At the r2SCAN on r2SCAN+rVV10 geometries level, Y in place of Hf paired with a vacancy of O at the 180° domain wall on (010) in polar orthorhombic (Pca21) HfO2 (with the tetragonal pattern kept and the polar layers in register, charge +1, defect at (0, 0, 0) and (0.25, -0.25, -0.25) of the non-polar parent's cell, 3-fold O site, one defect per 53 Å² of wall) (remark: not checked against measurements; uncorrected for its images' field, which can attract the wall; the defect changes its form as the wall passes) shows a magnitude of ΔE between the domains on either side of the wall of 0.108 eV.
At the LDA on r2SCAN+rVV10 geometries level, the V_O–La_Hf defect associate at the (011) wall between head-to-tail 90° domains in polar Pca2₁ HfO$_2$ (a twin that exchanges b and c, by the operation (a,c,b), charge +1, defect at (0.5, 0, 0.5) and (0.25, -0.25, 0.75) of the non-polar parent's cell, 3-fold O site, one defect per 74 Å² of wall) (remark: not checked against measurements; the periodic cell distorts the wall's potential step; uncorrected for its images' field, which can attract the wall) shows a magnitude of ΔE between the domains on either side of the wall of 0.326 eV.